1. glassy SnO2, reaction Sn-O + H2O → Sn-OH + H-O of one molecule with one Sn-O bond, reactant complex, one representative bond of original length 2.22 Å between the attacked Sn (bound to 7 O) and the leaving O (bound to 3 Sn, at 113° and 139° to the bond): r²SCAN+rVV10 (remark: a learned potential made the glass; other bonds change too) Bader charge on the attacked Sn atom 2.59 e, net Bader charge on the departing O -1.29 e, Bader effective charge of the O atom originating from the molecule -1.36 e, AIM charge on the hydrogen atom being transferred 0.67 e